Simulation summary

According to MACE-MPA-0 (machine-learned potential), intermetallic Y3Pt2Ni in P21/m, No. 11 (remark: without LO-TO splitting) has a highest zone-center phonon of 159 cm-1. At the rVV10 level, ZrHf4S5Se5 in Cm, No. 8 (remark: without LO-TO splitting) shows a highest zone-center phonon of 299 cm-1. According to PET-MAD-S 1.6 (machine-learned potential), intermetallic Cs2Ga3 in I4/mmm, No. 139 (remark: without LO-TO splitting) has a highest zone-center phonon of 253 cm-1. At the PBEsol level, the palladium tin phosphide Pd2SnP in Pnma, No. 62 (remark: without LO-TO splitting) shows a highest zone-center phonon of 330 cm-1. At the PBEsol level, intermetallic MoCr8 in I4/mmm, No. 139 (remark: without LO-TO splitting) shows a highest zone-center phonon of 359 cm-1. At the PET-OMat-S (machine-learned potential) level, intermetallic La4InGa2 in R-3m, No. 166 (remark: without LO-TO splitting) shows a highest zone-center phonon of 136 cm-1. According to PBEsol, Sc6C2Bi3 in I4/mmm, No. 139 (remark: without LO-TO splitting) has a highest zone-center phonon of 565 cm-1. According to PBEsol, Sc2Ni2Si in C2/c (remark: without LO-TO splitting) has a highest zone-center phonon of 376 cm-1. According to MACE-MPA-0 (machine-learned potential), intermetallic SrZn3 in R-3m, No. 166 (remark: without LO-TO splitting) has a highest zone-center phonon of 167 cm-1. At the WC level, antimony oxysulfide (Sb2OS2) in Cmc21, No. 36 (remark: doubtful: it relaxed to a cell whose proportions differ from the given one's by over 8%; without LO-TO splitting) shows a highest zone-center phonon of 443 cm-1. At the PET-OMat-S (machine-learned potential) level, the barium platinum boride BaPt4B4 in I4/m, No. 87 (remark: without LO-TO splitting) shows a highest zone-center phonon of 619 cm-1. According to MACE-MPA-0 (machine-learned potential), intermetallic WMo10 in C2/m, No. 12 (remark: without LO-TO splitting) has a highest zone-center phonon of 248 cm-1. At the PBEsol level, MnKSbI6 in P312, No. 149 (remark: without LO-TO splitting) shows a highest zone-center phonon of 164 cm-1. At the PET-OMAD-S (machine-learned potential) level, intermetallic Ta3Pt4 in I4/mmm, No. 139 (remark: without LO-TO splitting) shows a highest zone-center phonon of 186 cm-1. According to PBEsol, the calcium ruthenium nickel silicide CaRuNiSi2 in I-4m2, No. 119 (remark: without LO-TO splitting) has a highest zone-center phonon of 410 cm-1. According to MACE-MPA-0 (machine-learned potential), intermetallic Ir2In3 in P-3m1, No. 164 (remark: without LO-TO splitting) has a highest zone-center phonon of 168 cm-1. At the PBEsol level, WZnAl2 in I-4m2 (remark: without LO-TO splitting) shows a highest zone-center phonon of 361 cm-1. At the SevenNet-l3i5 (machine-learned potential) level, the manganese iridium silicide Mn2IrSi in F-43m, No. 216 (remark: without LO-TO splitting) shows a highest zone-center phonon of 260 cm-1. According to PBEsol, intermetallic Ti3Fe2Ga in P4/mmm, No. 123 (remark: without LO-TO splitting) has a highest zone-center phonon of 341 cm-1. According to PET-OMAD-S (machine-learned potential), Mg2LaAu4Zn in R-3m (remark: without LO-TO splitting) has a highest zone-center phonon of 257 cm-1. According to SevenNet-0 (machine-learned potential), intermetallic Mn6Co5Pt in Immm, No. 71 (remark: without LO-TO splitting) has a highest zone-center phonon of 257 cm-1. According to MACE-MPA-0 (machine-learned potential), intermetallic Mg4IrPdIn2 in P-6m2, No. 187 (remark: without LO-TO splitting) has a highest zone-center phonon of 287 cm-1. According to PET-OMAD-S (machine-learned potential), intermetallic SrInSn4 in Immm, No. 71 (remark: without LO-TO splitting) has a highest zone-center phonon of 135 cm-1. According to PET-MAD-S 1.6 (machine-learned potential), MgY3Ir2RhZn2 in Amm2 (remark: without LO-TO splitting) has a highest zone-center phonon of 281 cm-1. At the rVV10 level, Hf2TiS5Se in Cm (remark: without LO-TO splitting) shows a highest zone-center phonon of 326 cm-1. At the PET-OMat-S (machine-learned potential) level, MnAlSi in I4mm (remark: without LO-TO splitting) shows a highest zone-center phonon of 493 cm-1. At the PBEsol level, Ag7Al3 in P-1 (remark: without LO-TO splitting) shows a highest zone-center phonon of 244 cm-1. At the PBEsol level, ordered Mg0.5Zn0.5Sc in P4/mmm, No. 123 (remark: without LO-TO splitting) shows a highest zone-center phonon of 249 cm-1. According to MACE-MPA-0 (machine-learned potential), intermetallic VCr8 in I4/mmm, No. 139 (remark: without LO-TO splitting) has a highest zone-center phonon of 327 cm-1. According to PBEsol, the lanthanum hafnium niobium nitride LaHfNbN3 in P21/m, No. 11 (remark: without LO-TO splitting) has a highest zone-center phonon of 615 cm-1. According to PBEsol, CuMoO4 in Cmcm (remark: without LO-TO splitting) has a highest zone-center phonon of 948 cm-1. According to PBEsol, the tantalum cobalt silicide Ta4CoSi in P4/mcc, No. 124 (remark: without LO-TO splitting) has a highest zone-center phonon of 443 cm-1.